Simulation summary

Calculations on Tb3Os in Pnma, #62 with DFT-r2SCAN yield a colour parameter L* of 78, a CIELAB a* of 1, a color parameter b* of -1 and a colour coordinate C* (CIELAB) of 1.
With DFT-r2SCAN, we obtain for ScRh4CuAl2 in P4/mmm, #123 a colour parameter L* of 78, a CIELAB a* of -5, a color parameter b* of 2 and a colour coordinate C* (CIELAB) of 5.
With DFT-r2SCAN, we obtain for CoGa4Al in I4/mcm, #140 a colour parameter L* of 83, a CIELAB a* of -1, a color parameter b* of 1 and a colour coordinate C* (CIELAB) of 1.
Calculations on Sc3Mg2 in P4/mmm, #123 with DFT-r2SCAN yield a colour parameter L* of 80, a CIELAB a* of -4, a color parameter b* of 2 and a colour coordinate C* (CIELAB) of 5.
Calculations on Mo5SiP2 in Immm, #71 with DFT-r2SCAN yield a colour parameter L* of 76, a CIELAB a* of 2, a color parameter b* of -3 and a colour coordinate C* (CIELAB) of 3.
With DFT-r2SCAN, we obtain for VMo5Al2 in P-4m2, #115 a colour parameter L* of 81, a CIELAB a* of 1, a color parameter b* of 1 and a colour coordinate C* (CIELAB) of 1.
With r²SCAN+rVV10, we obtain for La6P2SeS3 in C2/m a colour parameter L* of 43, a CIELAB a* of -8, a color parameter b* of -22 and a colour coordinate C* (CIELAB) of 23.
With DFT-r2SCAN, we obtain for Sr2CaGa4 in Immm a colour parameter L* of 75, a CIELAB a* of 2, a color parameter b* of 7 and a colour coordinate C* (CIELAB) of 7.
With DFT-r2SCAN, we obtain for Sr4MgAg3 in Pmm2, #25 a colour parameter L* of 85, a CIELAB a* of 1, a color parameter b* of 2 and a colour coordinate C* (CIELAB) of 2.
With DFT-r2SCAN, we obtain for ZrPd4Sb in Cmmm, #65 a colour parameter L* of 76, a CIELAB a* of 1, a color parameter b* of 0.00 and a colour coordinate C* (CIELAB) of 1.
With r²SCAN+rVV10, we obtain for Y6PtTe3S2 in C2/m, #12 a colour parameter L* of 60, a CIELAB a* of 1, a color parameter b* of 5 and a colour coordinate C* (CIELAB) of 6.
With DFT-r2SCAN, we obtain for Mg2AgAl2 in C2/m a colour parameter L* of 91, a CIELAB a* of 0.00, a color parameter b* of 0.00 and a colour coordinate C* (CIELAB) of 0.00.